Calculated properties

formula & symmetry & system & theory & remark & result \\
\hline
gas-phase protolytic ligand exchange between MoF$_{5}$ and HN(CH$_{3}$)$_{2}$ forming Mo(N(CH$_{3}$)$_{2}$)F$_{4}$ and HF & - & - & r2SCAN-D4//ωB97X-D3(BJ) & the same calculation in ωB97M-V missed its lab check on activation energies & enthalpy of the doublet transition state relative to the separated reactants at 298 K -21.9 kJ mol⁻¹ \\
amorphous ternary oxide containing indium and zinc in a mole ratio of 2 to 1 & - & H atom (neighbours In at 1.87 Å (which has 5 O), In at 1.92 Å (4 O); nearest O at 2.59 and 2.59 Å) at interstitial H (charge -1; as H on metal; nearest metals In at 1.9 Å, In at 1.9 Å, In at 2.5 Å, In at 3.1 Å and In at 3.4 Å) & LAK on r2SCAN geometries & such values missed their lab check, which had only other elements; a learned potential made the glass; the structure isn't a minimum in HSE06; usually not the lowest form at this charge; includes a lasting rearrangement of the glass & ²H C_Q -0.039 MHz; quadrupole asymmetry parameter η 0.79 \\
GaAlSb$_{2}$ & P-4m2 & Fe$_{\mathrm{Ga}}$ defect, ordered phase of the alloy, optimal growth conditions for incorporation, chemical potentials of -0.1 eV (Fe) and -0.41 eV (Ga) relative to their elemental references & r2SCAN+rVV10 with HSE06 band edges & the defect may not keep this charge in a larger cell; not checked against measurements & formation energy in the +1 charge state with the Fermi level at the valence band maximum 2.09 eV \\
gaseous Cr(CO)4(PF3) & - & name: tetracarbonyl(trifluorophosphine)chromium & B2GP-PLYP-D3(BJ)//ωB97X-D3(BJ) & not checked against measurements & VIE 9.14 eV \\
gaseous FeCpH & - & name: (cyclopentadienyl)hydridoiron & G0W0@ωB97X-D3(BJ)//ωB97X-D3(BJ) & not checked against measurements & vertical ionization energy from occupied level 1 (counted from the HOMO, degenerate levels as one) 8.3 eV; vertical ionization energy from occupied level 2 (counted from the HOMO, degenerate levels as one) 8.6 eV; vertical ionization energy from occupied level 3 (counted from the HOMO, degenerate levels as one) 9.4 eV; vertical ionization energy from occupied level 4 (counted from the HOMO, degenerate levels as one) 9.7 eV; vertical ionization energy from occupied level 5 (counted from the HOMO, degenerate levels as one) 10.3 eV; vertical ionization energy from occupied level 6 (counted from the HOMO, degenerate levels as one) 11.0 eV \\
wurtzite AlN & P63mc & Ge on Al's site next to interstitial H, charge -1, spin 1/2, about Cs symmetry, nucleus: Al with 4 N at 1.87 to 1.90 Å, 6.23 Å from the atom with the most spin, mean of 2 alike & DD-PBE0 on HSE06 geometries & this charge is never the stable one & ²⁷Al nuclear quadrupole coupling constant (NQCC) 2.28 MHz; site spin magnetisation (Voronoi-cell integration) 0.002 electrons \\
hydroxylated rutile SnO2(110), with 4.7 terminal OH and 4.7 bridging OH per nm² & - & ordered monolayer of the aminosilane C12H29NSi (O-H* + R-SiMe2(NMe2) → O-SiMe2R* + HNMe2, R = octyl), coverage 2.33 molecules nm⁻², 1 per surface cell & rev-vdW-DF2 & sensitive to the slab's thickness & number of gauche torsions along the tails, N$_{g}$ 0 per cell; average number of bonds formed with the substrate 1 per molecule; d(Si_mol–O_surf) 1.69 Å \\
the reaction Pt(MeCp)(CH2)(CH3)2* → Pt(MeCp)(CH3)2* + CH2* on Si-terminated PtSi(011) (axes b < a < c) & - & - & optB88-vdW//rev-vdW-DF2 & the same calculation in rev-vdW-DF2 missed its lab check & intrinsic activation energy of the surface step, from the adsorbed reactant 0.60 eV \\
amorphous In-Ga-Zn oxide (In:Ga:Zn = 4:1:1) & - & O atom (bonded to 2 In, 1 Ga and 1 Zn at 1.97 to 2.20 Å), defect-free, quenched sample 5 & r²SCAN & such values missed their lab check; a learned potential made the glass & oxygen-17 quadrupolar coupling C_Q 2.69 MHz; quadrupole asymmetry parameter η 0.30 \\
wurtzite AlN with Ca on 12.5% of the cation sites and Sn on 12.5% of the cation sites & - & stress-free, one quasi-random Al36Ca6Sn6N48 cell, lowest unconstrained path found for polarization reversal in 48 formula units & PBEsol & not checked against measurements & polarisation switching barrier 67.6 meV per formula unit \\
Co(acac)2 adsorbed on Si-terminated CoSi2(111) precovered with 2.7 acac per nm² & - & 1.49 nm² cell, acac: acetylacetonate & optB88-vdW//rev-vdW-DF2 & the same calculation in rev-vdW-DF2 missed its lab check on clean surfaces; an adsorbed state may be short-lived; the search may have missed a lower arrangement of the layer; it binds differently on the clean surface & E$_{ads}$ − E$_{ads}$(clean surface), positive if weaker 0.75 eV \\
freestanding corundum-type Al$_{2}$O$_{3}$ (α phase, R-3c) nanosheet with (01-12) faces and a thickness of 8 cation layers & - & indices referred to a 4.8 × 4.8 × 13.0 Å cell, 1 × (2 N substituting for 3 O) per 24 Å² surface cell on each side & one-shot HSE06 on r2SCAN+rVV10 orbitals and geometries & not checked against measurements; the k-mesh can miss a band edge & average bulk-based EA of the two surfaces 0.13 eV \\